First-principles data

m-HfO₂, nearest-neighbor F_{O}–Si_{Hf} pair, charge +1, on the O site with 3 Hf at 2.04 to 2.14 Å, atom: F with 2 Hf at 2.12 to 2.22 Å, 3 O at 2.54 to 2.75 Å and 1 Si at 2.57 Å, part of the defect
functional: r2SCAN ΔSCF
remark: such values missed their lab check, which had only other elements
F 1s BE shift referenced to the fluorine-on-oxygen defect with charge +1: -1.10 eV
F 1s BE shift due to initial-state effects, relative to the F-on-O defect at q = +1: -0.98 eV
final-state contribution to the F 1s core-level shift relative to F on the O site in charge state +1: -0.12 eV

alpha-quartz SiO₂, nearest-neighbor F_{O}–F_{O} pair, charge 0, atom: F with 1 Si at 1.60 Å, part of the defect
functional: HSE06 ΔSCF on r2SCAN geometries
remark: such values missed their lab check, which had only other elements
F 1s BE shift referenced to the fluorine-on-oxygen defect with charge +1: -4.53 eV

hydroxylated α-Al2O3(0001), with 15.3 bridging OH per nm², F atom (bonded to Ge; accepting an H bond from O; one of 4 alike) of intact adsorbed GeF4, coverage 0.73 per nm²
functional: HSE06 ΔSCF on r2SCAN+rVV10 geometries
remark: not checked against measurements
F 1s core-level shift (CLS) from the line of F bound to Ge in gas-phase GeF₄: -3.90 eV

Si(100)-(2×1), with one F on each dimer atom, F atom (bonded to Si of the surface; one of 2 alike) of reacted XeF2 (split into Xe (with no bond to the surface) and 2 × F (on Si)), coverage 0.85 per nm²
functional: HSE06 ΔSCF on r2SCAN+rVV10 geometries
remark: not checked against measurements; other products may be lower
F 1s core-level shift (CLS) from the line of F bound to Xe in gas-phase XeF₂: 0.85 eV